DFT results

| Compound | Case | Theory | Remark | Relative energy ΔE of the reactant complex (free gas + empty glass = 0) [eV] |
|---|---|---|---|---|
| hydrogenated a-SiC containing 42 atom % H (Si40C44H60 supercell) | reaction Si-H + HBr → Si-Br + H2 of one molecule with one Si-H bond, at one Si–H bond of length 1.49 Å chosen for an energetically low product, with nearest neighbours 1 H and 3 C for the attacked atom and 1 Si for the leaving atom | rev-vdW-DF2 on r2SCAN+rVV10 geometries | not checked against measurements; the glass is a bond-switching model | 0.30 |
| borophosphosilicate glass with three B and two P to 14 Si (modelled as Si28B6P4O75) | reaction Si-O + H2S → Si-SH + H-O of one molecule with one Si-O bond, at one 1.62 Å bond picked for a low transition state, with the attacked Si bonded to 4 O, and the leaving O to 2 Si at an angle of 144° to the bond | rev-vdW-DF2 on r2SCAN+rVV10 geometries | not checked against measurements; the glass is a bond-switching model | -0.28 |
| organosilicate glass (SiCOH) with CH3/Si = 1/3 (Si30C10O55H30 model) | reaction Si-O + HBr → Si-Br + H-O of one molecule with one Si-O bond, one site chosen for a low-lying TS, d(Si–O) = 1.62 Å, ∠Si–O–Si = 122°, 4 O on the attacked Si, 2 Si on the leaving O | PBE0-D3(BJ) on r2SCAN+rVV10 geometries | not checked against measurements; the glass is a bond-switching model | -0.48 |
| glassy GeSe | reaction Ge-Se + NH3 → Ge-NH2 + H-Se of one molecule with one Ge-Se bond, one reaction site chosen for its low-lying saddle point, scissile bond 2.43 Å, target Ge with a first shell of 2 Se and 2 Ge, leaving Se shared by 2 Ge at an angle of 94° | rev-vdW-DF2 on r2SCAN+rVV10 geometries | not checked against measurements; a learned potential made the glass | -0.41 |
| carbon-doped oxide (SiCOH) with one CH3 per Si (amorphous Si22C22O33H66 model) | reaction Si-O + H2S → Si-SH + H-O of one molecule with one Si-O bond, at one 1.65 Å bond selected for a low product energy, attacked Si coordinated by 3 O and 1 C, leaving O by 2 Si, Si–O–Si angle 128° | rev-vdW-DF2 on r2SCAN+rVV10 geometries | not checked against measurements; the glass is a bond-switching model | -0.17 |
| a-SiOCN containing 11 at.% H (Si40O40N18C10H14 cell) | reaction Si-N + H2S → Si-SH + H-N of one molecule with one Si-N bond, single representative site, d(Si–N) = 1.74 Å, attacked Si coordination: 2 O + 2 N, leaving N coordination: 3 Si, ∠Si–N–Si = 107° and 124° to the breaking bond | PBE0-D3(BJ) on r2SCAN+rVV10 geometries | not checked against measurements; the glass is a bond-switching model | -0.66 |